S–Pt pair (neutral atoms, isolated), lowest electronic state found, relative to the separate atoms
functional: scalar-relativistic LDA
remark: not checked against measurements; lacks spin-orbit coupling, which matters here
interaction energy (1 Å apart): 124.1 eV
interaction energy (1.1 Å apart): 74.08 eV
interaction energy (1.2 Å apart): 43.48 eV
interaction energy (1.3 Å apart): 24.34 eV
interaction energy (1.4 Å apart): 12.19 eV
interaction energy (1.5 Å apart): 4.482 eV